{"formula": "TaNbC", "sg": "#157", "xc": "PET-MAD-S 1.6 (machine-learned potential)", "shear modulus (VRH average) [GPa]": 105.8, "E_VRH [GPa]": 276.7, "elastic tensor component C11 [GPa]": 372.4, "elastic tensor component C12 [GPa]": 175.4, "elastic tensor component C13 [GPa]": 172.2, "elastic tensor component C33 [GPa]": 378.4}
{"formula": "Zr2SSe3", "sg": "Cm", "xc": "MACE-MPA-0+D3(BJ) (machine-learned potential)", "shear modulus (VRH average) [GPa]": 24.38, "E_VRH [GPa]": 59.44, "ν_H": 0.219}